Simulation summary

a mean-field microkinetic model on RPBE//rev-vdW-DF2 (worse than guessing on published processes) gives thermal ALD of Ru on Ru(0001) from Ru(acac)2(CO)2, then SiH(CH3)3 (doses: 10 Pa for 2 s then 100 Pa for 10 s, with 5 s purges, acac: acetylacetonate) (remark: this model missed its lab check; the model has no sink for the precursor's carbon, so any that stays limits growth; no growth of Ru, with solid C favoured; that may be false, as this functional puts deposition too far uphill; not yet steady) a net Ru growth per cycle (100 °C) of 0.00 atoms/nm².